Calculated properties

formula	case	method	remark	log10 k_HPL at 100 °C (k in cm³/molecule/s)	log10 k_HPL at 200 °C (k in cm³/molecule/s)	log10 k_HPL at 300 °C (k in cm³/molecule/s)	log10 k_HPL at 400 °C (k in cm³/molecule/s)
gas-phase reaction MoO2Br2 + SiCl(OSiH3)3 → MoO(OSi(OSiH3)3)Br2Cl	second reactant: a molecular model of a chloride; surface modeled: silica	transition-state theory with Eckart tunneling on PW6B95-D3(BJ)//ωB97X-D3(BJ)	not checked against measurements; another of the model's groups binds in the highest saddle, which may lie too low	-26.8	-24.9	-23.7	-22.7